Simulation summary

Within r2SCAN+rVV10, tetragonal InGaP2(112) [zincblende (110)] on orthorhombic InI(111) is found to have an ideal work of separation of 0.66 J/m², a shortest distance across the interface of 2.74 Å and an interface dipole Δ of 0.29 eV.
Within r2SCAN+rVV10, cubic AlAs(110) on orthorhombic LaGaO3(100) is found to have an ideal work of separation of 1.94 J/m², a shortest distance across the interface of 1.82 Å and an interface dipole Δ of 1.90 eV.
In(101) on CdF2(111) (fluorite structure) was studied in r2SCAN+rVV10 (remark: this method failed a lab check: a work of adhesion's change between two substrates), where its ideal work of separation equals 0.54 J/m², its work of adhesion Wad (at most 2γ_metal) equals 0.54 J/m² and its equilibrium contact angle equals 88 °.
Within r2SCAN+rVV10, tetragonal Cu2ZnGeS4(110) on half-Heusler YNiSb(110) is found to have an ideal work of separation of 1.70 J/m², a shortest distance across the interface of 2.32 Å and an interface dipole Δ of 1.56 eV.
Within r2SCAN+rVV10, tetragonal WO3(001) on orthorhombic CdP2(100) is found to have an ideal work of separation of 0.56 J/m², a shortest distance across the interface of 2.24 Å and an interface dipole Δ of 1.57 eV.
Imm2 Cu2SnTe3(010) on P4/nmm BaHfN2(001) was studied in r2SCAN+rVV10 (remark: this method failed a lab check: work of separation), where its ideal work of separation equals 0.78 J/m².
Within r2SCAN+rVV10, TaN(10-11) (P-6m2) on rhombohedral BaTiO3(11-20) (remark: this method failed a lab check: work of separation) is found to have an ideal work of separation of 2.72 J/m².
Within r2SCAN+rVV10, rutile-type RuO2(100) on monoclinic MoO2(10-1) is found to have an ideal work of separation of 2.84 J/m², a shortest distance across the interface of 1.87 Å and a contact potential difference Φ(RuO2) − Φ(MoO2) of 0.96 eV.